Computed values

ordered Si0.625Ge0.375 (P-43m, no. 215) | PBEsol | energy of formation: 0.02 eV/atom
rock-salt lutetium monoselenide | PBE (remark: doubtful: it includes the strain energy of another functional's geometry) | energy of formation: -1.53 eV/atom
InGaSSe (P63mc, no. 186) | r2SCAN+D3(BJ) | energy of formation: -0.70 eV/atom
GeSiCSn (R3m, no. 160) | PBE | energy of formation: 0.37 eV/atom
TaWS4 (Cm, no. 8) | vdW-DF-cx (remark: doubtful: it includes the strain energy of another functional's geometry) | energy of formation: -1.15 eV/atom
TiNbRh5Cu2Al5 (P4mm, no. 99) | SevenNet-0 (machine-learned potential) | energy of formation: -0.76 eV/atom
SnGeTe4, sheet | PBEsol | energy of formation: 0.04 eV/atom
AlInGa2O6 (Cm) | SevenNet-l3i5 (machine-learned potential) | energy of formation: -1.97 eV/atom
ordered Ba0.5Sr0.5 (Cmmm, no. 65) | MACE-MPA-0 (machine-learned potential) | energy of formation: 0.01 eV/atom
In4Ga4SSe7 (P3m1, no. 156) | PBE+D3(BJ) | energy of formation: -0.51 eV/atom
NaLiAg8Cl10 (P-1) | PBE | energy of formation: -0.72 eV/atom
β-quartz germanium dioxide (P6222, no. 180) | MACE-MPA-0 (machine-learned potential) | energy of formation: -1.74 eV/atom; vs observed: GeO2 (phase not stated): formation enthalpy = -580 kJ/mol (298 K)